Calculated properties

D019 Fe$_3$Ga [No. 194], (0001) facet | DFT-r2SCAN | work function 4.80 eV
Mg$_3$AuGa$_3$ [No. 12], (113) facet | DFT-r2SCAN | work function 4.09 eV
ScMnGe [No. 62], (201) facet | DFT-r2SCAN | work function 3.74 eV
ZrVGe [No. 139], (001) facet | DFT-r2SCAN | work function 2.92 eV
La$_2$InO$_2$ [No. 139], (001) facet | DFT-PBEsol | work function 3.56 eV
Y$_5$Bi$_4$Te [No. 87], (001) facet | r2SCAN+rVV10 | work function 3.56 eV
Sr$_4$Ta$_2$Nb$_4$O$_{13}$ [No. 139], (001) facet | DFT-r2SCAN | work function 2.01 eV
Ti$_2$Mo$_2$C$_3$ [No. 166], (10$\bar{1}$7) facet | DFT-r2SCAN | work function 4.19 eV
Sc$_5$Rh$_2$Al$_4$ [No. 55], (041) facet | DFT-r2SCAN | work function 3.71 eV
Ti3P-type Nb$_3$Si, (130) facet | DFT-r2SCAN | work function 3.89 eV
PdAu [I41/amd], (001) surface | DFT-r2SCAN | work function 5.30 eV
IrAl$_3$ [No. 194], (11$\bar{2}$0) facet | DFT-r2SCAN | work function 4.64 eV
Nd$_2$BC [No. 12], (40$\bar{3}$) facet | vdW-DF3-opt2 | work function 3.12 eV
A15 Cr$_3$Ir, (321) facet | DFT-r2SCAN | work function 4.13 eV
Hf2Cr2C3 [C2/m], (31-1) surface | r2SCAN+rVV10 | work function 3.96 eV
Ta$_2$MnOs [No. 225], (221) facet | DFT-r2SCAN | work function 3.99 eV
Hf$_3$Bi$_2$Sb [No. 63], (041) facet | r2SCAN+rVV10 | work function 4.16 eV
Y2IrGe [P21/m], (001) surface | DFT-r2SCAN | work function 2.69 eV
MgPdAl [No. 74], (013) facet | DFT-r2SCAN | work function 4.09 eV
FePb$_2$ [No. 140], (001) facet | DFT-r2SCAN | work function 3.87 eV
SrPt$_2$Zn$_4$ [No. 136], (100) facet | DFT-r2SCAN | work function 2.60 eV
YIr$_3$ [No. 166], (10$\bar{1}$4) facet | DFT-r2SCAN | work function 3.67 eV
Pt$_2$Ge [No. 139], (001) facet | DFT-r2SCAN | work function 5.09 eV
Ni2Ge [Pnma], (100) surface, no spin | DFT-r2SCAN | work function 4.80 eV